We ran r2SCAN+rVV10 on the silver indium gallium selenide Ag3InGa2Se6 (I-4) and found that its root-mean-square displacement of Ag along one axis at 0 K is 0.057 angstrom, its root-mean-square displacement of In along one axis at 0 K is 0.044 angstrom, its root-mean-square displacement of Ga along one axis at 0 K is 0.046 angstrom and its root-mean-square displacement of Se along one axis at 0 K is 0.047 angstrom. We ran r2SCAN+U on the barium nickel oxide Ba4NiO6 (R-3c) and found that its average second-order on-site IFC of Ba atoms is 111 N/m, its average second-order on-site IFC of Ni atoms is 370 N/m and its average second-order on-site IFC of O atoms is 116 N/m. When the gold fluoride AuF (P21/m) (T = 600 K) is calculated with r2SCAN+rVV10, the median velocity of phonons carrying heat along the best-conducting direction is 2.0 km s⁻¹ and the median lifetime of heat-carrying phonons along the direction of highest thermal conductivity is 4.8 ps. We ran HSE06 on the indium titanium oxide In2TiO5 (Cmcm) and found that its high-frequency dielectric constant ε∞ is 4.10, its refractive index is 2.02, its optical birefringence is 0.053, its sub-gap reflectivity R is 0.115 and its electronic contribution to the polarizability is 12.9 Å³ per formula unit. When the sodium lithium tungsten oxide Na3LiWO5 (P-1) is calculated with r2SCAN, the Fröhlich α (electrons) is 8.11 and the average LO phonon energy is 69 meV. We ran r2SCAN on the calcium magnesium molybdenum nitride CaMg2MoN4 (Pmn21) and found that its high-frequency dielectric constant ε∞ is 4.93, its ionic contribution to the dielectric constant is 5.27, its refractive index is 2.22, its optical birefringence is 0.057, its sub-gap reflectivity R is 0.144 and its electronic contribution to the polarizability is 15.1 Å³ per formula unit. When SnAg2BaSe2S2 (C2) is calculated with r2SCAN+rVV10 and r2SCAN (remark: signs depend on the cell's orientation), the piezo constant e14 is -0.02 C/m2, the piezo constant e16 is 0.17 C/m2, the piezo constant e21 is 0.30 C/m2, the piezo constant e22 is 0.13 C/m2, the piezo constant e23 is 0.02 C/m2 and the piezo constant e25 is -0.01 C/m2. We ran r2SCAN on the calcium aluminum silicide CaAl2Si2 (P-3m1) and found that its root-mean-square displacement of Ca along one axis at 298 K is 0.095 angstrom, its root-mean-square displacement of Al along one axis at 298 K is 0.088 angstrom and its root-mean-square displacement of Si along one axis at 298 K is 0.083 angstrom. When L12 InPt3 (Pm-3m) is calculated with r2SCAN, the electrical resistivity at 300 K is 21.0 micro-ohm cm. When the chromium carbide Cr3C2 (Pnma) is calculated with r2SCAN, the root-mean-square displacement of Cr along one axis at 298 K is 0.054 angstrom and the root-mean-square displacement of C along one axis at 298 K is 0.066 angstrom. When CuB2S4O16 (P-1) is calculated with HSE06, the high-frequency dielectric constant ε∞ is 2.45, the refractive index is 1.57, the optical birefringence is 0.070, the sub-gap reflectivity R is 0.049 and the electronic contribution to the polarizability is 21.3 Å³ per formula unit. When the strontium aluminum nitride Sr3Al3N5 (P-1) is calculated with HSE06, the high-frequency dielectric constant ε∞ is 4.67, the refractive index is 2.16, the optical birefringence is 0.050, the sub-gap reflectivity R is 0.135 and the electronic contribution to the polarizability is 21.2 Å³ per formula unit.